{"formula": "In2Al5As7", "sg": "R3m", "xc": "r2SCAN", "density [g/cm³]": 4.323, "mean distance to the nearest neighbour [Å]": 2.477, "lattice constant a [Å]": 4.098, "lattice constant c [Å]": 70.43, "mean distance from the As site to its 4 nearest neighbours [Å]": 2.513}